Simulation summary

r²SCAN run on CuLaGeN (P4/nmm) finished: elastic constant C11 = 179 GPa, elastic constant C12 = 73.7 GPa, elastic constant C13 = 85.5 GPa, elastic constant C33 = 250 GPa, elastic constant C44 = 74.7 GPa, elastic constant C66 = 53.2 GPa
r²SCAN run on Au4Pd (C2/m) finished: CIELAB lightness L* = 81, CIELAB a* = 0.00, colour coordinate b* = 5, C*ab = 5
r2SCAN+rVV10 run on InMgAg2Se4 (I-4) finished: shortest Mg–Se bond length = 2.56 Å, shortest In–Se bond length = 2.59 Å, shortest Ag–Se bond length = 2.60 Å
r²SCAN run on MoBaO4 (P21/m) finished: electron effective mass = 7.40 m_0
HSE06 run on RhCaKCl6 (P-31c) finished: calculated Eg = 3.69 eV
r2SCAN+rVV10 run on PdRbHCl6 (P-1) finished: electron effective mass = 1.90 m_0
r2SCAN+rVV10 run on YCl3·6H2O (P2/c) finished: shortest O–H bond length = 0.97 Å, shortest H–Cl bond length = 2.12 Å, shortest Y–O bond length = 2.33 Å
r²SCAN run on Pd5Ca2Si3 (Ibam) finished: CIELAB lightness L* = 83, CIELAB a* = 1, colour coordinate b* = 12, C*ab = 12